DFT results

ZrSiO4 [Cmcm, No. 63] by DFT (r2SCAN) → rigidity modulus 67 GPa, tensile modulus 167 GPa; vs observed: ZrSiO4 (phase not stated): shear modulus 109 GPa (isotropic average); ZrSiO4 (zircon, I41/amd): Young's modulus 195 GPa (ceramic, 298 K, monolithic, average of four samples, flexure load-deflection)
CuNi8F24 [P1, No. 1] by DFT (r2SCAN) → rigidity modulus 42 GPa, tensile modulus 102 GPa
SrInSn4 [Immm] by DFT (r2SCAN) → rigidity modulus 21 GPa, tensile modulus 53 GPa
CuHgZnGaTe4 [I-4, No. 82] by DFT (r2SCAN) → rigidity modulus 22 GPa, tensile modulus 58 GPa
Fe2Al2SiTe2 [P-3m1, No. 164] by DFT (r2SCAN) → rigidity modulus 19 GPa, tensile modulus 49 GPa
Fe3Ge2O8 [C2/m, No. 12] by r²SCAN+U → rigidity modulus 48 GPa, tensile modulus 122 GPa
La5Ir2B6 [R-3m, No. 166] by DFT (r2SCAN) → rigidity modulus 58 GPa, tensile modulus 142 GPa
Mg2Pt3O8 [R-3m] by DFT (r2SCAN) → rigidity modulus 43 GPa, tensile modulus 116 GPa
Mn2Ni8Ga4AlSi [R-3m] by DFT (r2SCAN) → rigidity modulus 55 GPa, tensile modulus 149 GPa
Ca2In13Sb [P4/mmm, No. 123] by r²SCAN+rVV10 → rigidity modulus 6 GPa, tensile modulus 16 GPa
CsCu3S2 [P-3m1] by DFT (r2SCAN) → rigidity modulus 9 GPa, tensile modulus 24 GPa
MoO(OH) [P2_1/m, No. 11] by r²SCAN+U → rigidity modulus 36 GPa, tensile modulus 96 GPa
BiHfTaMoS6 [P6_3/m, No. 176] by DFT-PBEsol → rigidity modulus 49 GPa, tensile modulus 123 GPa
CsGa3Se5 [P2_1/c, No. 14] by r²SCAN+rVV10 → rigidity modulus 13 GPa, tensile modulus 32 GPa
CaGaB3O7 [Cmme, No. 67] by DFT (r2SCAN) → rigidity modulus 117 GPa, tensile modulus 291 GPa
(OF2)(SF6) [P-1, No. 2] by r²SCAN+rVV10 → rigidity modulus 5 GPa, tensile modulus 12 GPa
Li3Mn4CoNi4Ge4 [P-43m] by DFT (r2SCAN) → rigidity modulus 67 GPa, tensile modulus 171 GPa
CaNd3Te4 [Cmmm, No. 65] by DFT (r2SCAN) → rigidity modulus 26 GPa, tensile modulus 69 GPa
CuAmO2 [P6_3/mmc, No. 194] by r²SCAN+U → rigidity modulus 28 GPa, tensile modulus 78 GPa
Tm5Pb2Ge2 [Cmce, No. 64] by DFT (r2SCAN) → rigidity modulus 36 GPa, tensile modulus 91 GPa
V3Cr3C [Fd-3m, No. 227] by DFT (r2SCAN) → rigidity modulus 137 GPa, tensile modulus 350 GPa
V2ReTc [Fm-3m, No. 225] by DFT (r2SCAN) → rigidity modulus 144 GPa, tensile modulus 371 GPa
CaTiTa3V2Co2Ru4Sb7 [P1] by DFT (r2SCAN) → rigidity modulus 56 GPa, tensile modulus 145 GPa
RbBa2GaTe4 [Pnma, No. 62] by r²SCAN+rVV10 → rigidity modulus 11 GPa, tensile modulus 28 GPa